Simulation summary

HSE06 run on Ti6Ga2C (P-62m), zirconium dopant on a titanium site (14-fold site), 1 out of 18 finished: near-Fermi-level density of states (DOS, window half-width ≈ 0.4 eV) = 0.467 states/eV per atom
TASK run on YGaAl2 (P4/mmm) finished: near-Fermi-level density of states (DOS, window half-width ≈ 0.4 eV) = 0.280 states/eV per atom
PBEsol run on Ba2NiBiO6 (Fm-3m), Mn substituting for Ni, 1 in 4 finished: near-Fermi-level density of states (DOS, window half-width ≈ 0.4 eV) = 0.531 states/eV per atom, electron spin polarization in an energy window around E_F = 14.48 %, M_tot per cell = 2.909 Bohr magnetons, maximum spin magnetic moment on a single atom = 2.443 Bohr magnetons
r²SCAN+SOC run on Sc4Pt2Zn (R-3m), magnesium dopant on a scandium site (11-fold site), 1 out of 16 finished: near-Fermi-level density of states (DOS, window half-width ≈ 0.4 eV) = 0.605 states/eV per atom
optB88-vdW run on 6R-tantalum diselenide (R3m), platinum dopant on a tantalum site (site 1 of 2), 1 out of 8 finished: near-Fermi-level density of states (DOS, window half-width ≈ 0.4 eV) = 0.531 states/eV per atom
r²SCAN+D3(BJ) run on TaTi2SnS8 (C2/m), neutral sulfur vacancy defect (site 2 of 4), 24-site supercell finished: near-Fermi-level density of states (DOS, window half-width ≈ 0.4 eV) = 0.539 states/eV per atom
LDA run on YRuIn3 (Pm-3m) finished: near-Fermi-level density of states (DOS, window half-width ≈ 0.4 eV) = 0.461 states/eV per atom
vdW-DF3-opt2 run on MoNi7 (P-6m2), neutral molybdenum-on-nickel antisite (site 3 of 3), 24-site supercell finished: near-Fermi-level density of states (DOS, window half-width ≈ 0.4 eV) = 1.300 states/eV per atom
HSE06 run on Ni3Sn2Sb2 (P1) finished: near-Fermi-level density of states (DOS, window half-width ≈ 0.4 eV) = 0.322 states/eV per atom
rVV10 run on Sc3In2Al (P4/mmm), neutral scandium-on-indium antisite, 24-site supercell finished: near-Fermi-level density of states (DOS, window half-width ≈ 0.4 eV) = 0.908 states/eV per atom
SCAN run on Hf2Ti2CN3 (P4/mmm), boron dopant on a carbon site, 1 out of 4 finished: near-Fermi-level density of states (DOS, window half-width ≈ 0.4 eV) = 0.342 states/eV per atom
BEEF-vdW run on HfZrCTe (P6_3mc) finished: near-Fermi-level density of states (DOS, window half-width ≈ 0.4 eV) = 0.269 states/eV per atom
r²SCAN+SOC run on WAlO4 (Cmmm), B substituting for O (next to 1 Al and 2 W), 25% B finished: near-Fermi-level density of states (DOS, window half-width ≈ 0.4 eV) = 0.292 states/eV per atom
r2SCAN run on Pt2PdNi9 (P4/mmm), neutral Ni vacancy (site 4 of 4), 48-atom cell finished: near-Fermi-level density of states (DOS, window half-width ≈ 0.4 eV) = 1.128 states/eV per atom, electron spin polarization in an energy window around E_F = -73.06 %, M_tot per cell = 33.18 Bohr magnetons, maximum spin magnetic moment on a single atom = 0.932 Bohr magnetons
optB88-vdW run on Ag4Pd2InSb (Immm) finished: near-Fermi-level density of states (DOS, window half-width ≈ 0.4 eV) = 0.363 states/eV per atom
HSE06 run on ScGaAl (P-6m2), zinc dopant on a gallium site, 1 out of 12 finished: near-Fermi-level density of states (DOS, window half-width ≈ 0.4 eV) = 0.289 states/eV per atom
PBEsol run on Ti2VMo5N4 (Pmm2), neutral titanium vacancy defect (site 2 of 2), 24-site supercell finished: near-Fermi-level density of states (DOS, window half-width ≈ 0.4 eV) = 0.592 states/eV per atom
PBEsol run on La2Ni2Ga (P4/mbm), gold dopant on a nickel site, 1 out of 12 finished: near-Fermi-level density of states (DOS, window half-width ≈ 0.4 eV) = 0.704 states/eV per atom
PBEsol run on Mn3FeB4 (Pc) finished: near-Fermi-level density of states (DOS, window half-width ≈ 0.4 eV) = 0.655 states/eV per atom, electron spin polarization in an energy window around E_F = 11.07 %, maximum spin magnetic moment on a single atom = 1.770 Bohr magnetons, mixing energy relative to MnB and FeB in the I41/amd structure = -3.921 meV per atom
r2SCAN run on Ca2Cu3ZnGe4 (P-4m2), neutral boron interstitial, 30-site supercell finished: near-Fermi-level density of states (DOS, window half-width ≈ 0.4 eV) = 0.312 states/eV per atom
HSE06 run on W3P (C2) finished: near-Fermi-level density of states (DOS, window half-width ≈ 0.4 eV) = 0.478 states/eV per atom
PBEsol run on NbNi2Sn (Fm-3m) finished: near-Fermi-level density of states (DOS, window half-width ≈ 0.4 eV) = 0.717 states/eV per atom
WC run on Pd8AgZn2 (C2/m), neutral hydrogen interstitial, 33-site supercell finished: near-Fermi-level density of states (DOS, window half-width ≈ 0.4 eV) = 0.753 states/eV per atom
PBEsol run on Ti2CrN3 (P-3m1) finished: near-Fermi-level density of states (DOS, window half-width ≈ 0.4 eV) = 0.429 states/eV per atom, electron spin polarization in an energy window around E_F = 0.33 %, maximum spin magnetic moment on a single atom = 1.970 Bohr magnetons
r²SCAN+rVV10 run on HfMn4In (F-43m), tantalum dopant on a hafnium site, 1 out of 4 finished: near-Fermi-level density of states (DOS, window half-width ≈ 0.4 eV) = 0.620 states/eV per atom, electron spin polarization in an energy window around E_F = -7.77 %, M_tot per cell = 52.48 Bohr magnetons, maximum spin magnetic moment on a single atom = 3.650 Bohr magnetons
HISS run on SrNiGe3 (I4mm), neutral germanium vacancy defect (6-fold site), 25-site supercell finished: near-Fermi-level density of states (DOS, window half-width ≈ 0.4 eV) = 0.286 states/eV per atom
PBEsol run on Ti5ZnAl4 (P4/mmm), neutral Zn vacancy, 40-atom cell finished: near-Fermi-level density of states (DOS, window half-width ≈ 0.4 eV) = 0.938 states/eV per atom
r²SCAN+rVV10 run on Co2CrS4 (P-42m) (remark: doubtful) finished: near-Fermi-level density of states (DOS, window half-width ≈ 0.4 eV) = 0.722 states/eV per atom, electron spin polarization in an energy window around E_F = -29.13 %, maximum zone-centre vibrational frequency of the computational cell = 494.6 cm⁻¹, maximum spin magnetic moment on a single atom = 1.815 Bohr magnetons
BEEF-vdW run on ordered W0.5Mo0.5Pd2 (P4/mmm), tantalum dopant on a tungsten site, 1 out of 9 finished: near-Fermi-level density of states (DOS, window half-width ≈ 0.4 eV) = 0.755 states/eV per atom
HISS run on W2MoAl (P42/mmc), Zn substituting for Al, 1 in 8 finished: near-Fermi-level density of states (DOS, window half-width ≈ 0.4 eV) = 0.292 states/eV per atom
r²SCAN+SOC run on Sc2Pd2Sn (P4/mbm) finished: near-Fermi-level density of states (DOS, window half-width ≈ 0.4 eV) = 0.547 states/eV per atom
WC run on ScRu2RhGa4 (R-3m) finished: near-Fermi-level density of states (DOS, window half-width ≈ 0.4 eV) = 0.364 states/eV per atom